First-principles data

Mo0.75Hf0.25Se2 in No. 160, random alloy by r²SCAN+rVV10 => mixing energy 62.5 meV/atom, interaction parameter 1.001 eV per shared site, net spin moment 0.00 μB/atom, density 7.08 g/cm³, volume above Vegard's law -1.2 %
TaIr1.5Co1.5 in No. 221, random alloy by r²SCAN => mixing energy 16.8 meV/atom, interaction parameter 0.090 eV per shared site, net spin moment 0.33 μB/atom, density 17.04 g/cm³, volume above Vegard's law 2.4 %